monoclinic Sn2Si3 (Cm, No. 8) (+2% biaxial strain in the (001) plane) was studied in PBE0@PBE (remark: doubtful: the step to a band edge, which was taken from another method's bands, may not hold here), where its calculated direct band gap equals 1.230 eV. chalcopyrite CdSiAs2 was studied in B3LYP, where its calculated direct band gap equals 1.440 eV. In the lab, it shows a band gap of 1.55 eV (chalcopyrite, at Γ). Within DFT (PBEsol), rhombohedral ScIn2AlO6 (R3, No. 146) (+2% uniaxial strain along [1-100]) is found to have a calculated direct band gap of 2.488 eV. Within optB86b-vdW, Pb3Zr2TiO9 (Pm) (+2% biaxial strain in the (001) plane, other dimensions held) is found to have a calculated direct band gap of 2.731 eV. Within PBE+D3(BJ), monoclinic Mo4SeS7 (Cm, No. 8) (+1.5% biaxial strain in the (001) plane) is found to have a calculated direct band gap of 1.424 eV. calcite-type CoCO3 was studied in DFT (PBEsol), where its calculated direct band gap equals 0.343 eV. hexagonal ScGaO3 (P6_3/mmc, No. 194) was studied in B3LYP, where its calculated direct band gap equals 5.129 eV. Within HSE06@PBE, rhombohedral PbSi5N8 (R-3m, No. 166) is found to have a calculated direct band gap of 2.185 eV. MgH4ZnO4 (P2/m) (-1.2% biaxial strain in the (100) plane) was studied in PBE+D3(BJ), where its calculated direct band gap equals 3.279 eV. GeSiO4 (Cmmm) (+1% biaxial strain in the (001) plane) was studied in GW (G0W0@PBEsol), where its calculated direct band gap equals 5.403 eV. hexagonal NaSnN (P6_3mc, No. 186) (-3% uniaxial strain along [0001], other dimensions held) was studied in PBE+D3+SOC, where its calculated direct band gap equals 1.331 eV. HfPtS4 (P2/m) was studied in GW (G0W0@PBE), where its calculated direct band gap equals 1.604 eV. Within GW (G0W0@PBE), beta-Zn2V2O7 (C2/m) (-3.6% uniaxial strain along [100], other dimensions held) is found to have a calculated direct band gap of 3.762 eV. tetragonal SrPbTi2O6 (P4/mmm, No. 123) (at 6 GPa) was studied in DFT (PBE), where its calculated direct band gap equals 2.094 eV. An atomically thin sheet of SnO was studied in DFT-LDA, where its calculated direct band gap equals 3.264 eV. Cd5ZnTe6 (P3m1) (+2.25% biaxial strain in the (11-20) plane) was studied in PBE0@PBE, where its calculated direct band gap equals 2.030 eV.